Calculated properties

* MgCd2HgS4 (I-42m), +0.8% uniaxial deformation along [100]: vdW-DF3-opt2 V/N 24.8 Å³ per atom
* Al2BN2Sb (P3m1): DFT (r2SCAN) V/N 13.4 Å³ per atom